First-principles data

alpha-gallium(III) nitride, interstitial O (O(i)), charge -2, C3v symmetry, local vibrational mode: the highest of 3 found about its light atoms, degenerate by HSE06 at r2SCAN's lattice → harmonic wavenumber 861 cm-1
aniline adsorbed on GaAs(100)-(2×2), ending in As dimers with one H each, 0.78 intact molecules per nm² by ωB97M-V//r2SCAN+rVV10 (remark: not checked against measurements) → adsorption energy (negative if bound) -0.64 eV
unmodified WO3(001) in the monoclinic phase, ordered monolayer of the carboxylic acid C12H22O2 (R-COOH → RCOO* + H*, R = undec-10-enyl, H* on a surface anion), 3.69 molecules/nm², 2 per cell by rev-vdW-DF2 (remark: this kind of calculation missed its lab check; such changes were mostly too negative; protons moved, so the layer isn't quite the equation's product) → change in work function on coating (the step in the vacuum level, with no band bending) -1.53 eV
β-Si3N4(0001) terminated with 6.0 NH2 and 6.0 NH groups per nm², reaction N-H* + YCp3 → N-Y(C5H5)2* + CpH (first ligand exchange), A_cell = 1.50 nm² by rev-vdW-DF2//r2SCAN+rVV10 (remark: not checked against measurements) → adsorption energy before reaction (negative if bound) -0.91 eV, reaction energy (from the separated reactants to the separated products) 0.65 eV, reaction energy (from the separated reactants to the separated products, at the best site found) 0.38 eV, reaction energy (from the separated reactants to the adsorbed products, before desorption) 0.05 eV, desorption energy of the gaseous product 0.60 eV
SiO2/Si(001) under 1.5% biaxial compressive strain, O atom (bonded to 2 Si at 1.61 to 1.67 Å with an angle of 135°; 3.3 Å from the defect's centre; 0.8 Å into the amorphous SiO2 from the interface) at a Si dangling bond (backed by three Si) (charge -1; 0.5 Å into the Si from the interface) in a stack by PBEsol ΔSCF on HSE06 geometries (remark: atoms' shifts narrowly missed their lab check; one small model of the interface) → core-level O 1s binding-energy shift (relative to the mean line inside the amorphous SiO2 without the defect) -1.61 eV, initial-state part of the O 1s shift (relative to the mean line inside the amorphous SiO2 without the defect) -0.55 eV, final-state (screening) part of the O 1s shift (relative to the mean line inside the amorphous SiO2 without the defect) -1.06 eV
bare Au(111), ordered monolayer of the thiol C6H5F9S (R-SH → RS* + ½ H2, R = 1H,1H,2H,2H-perfluorohexyl), 2.75 molecules per nm², 1 per cell by BEEF-vdW on rev-vdW-DF2 geometries (remark: not checked against measurements; without the metal adatoms that real thiolates bind; without the herringbone reconstruction) → reaction energy per molecule (from the uncoated surface and the gas, negative if favourable) -0.56 eV
clean NiAl(110) surface, ordered monolayer of the phosphonic acid C7H9O3P (R-PO(OH)2 → RPO3H* + ½ H2, R = benzyl) by rev-vdW-DF2 (remark: this kind of calculation missed its lab check) → packing density with the lowest energy per molecule (out of 3.46 and 4.33) 3.46 molecules/nm²
β-Ga2O3 (space group C2/m), As on Ga's site, on the Ga site with 4 O neighbours at a mean 1.84 Å, net spin 0 μB at charge +2 and 1 μB at charge +1 by DD-r2SCAN (remark: one charge is never the lowest (negative U)) → transition level above valence band (+2/+1) 4.37 eV, transition level below conduction band (+2/+1) 1.17 eV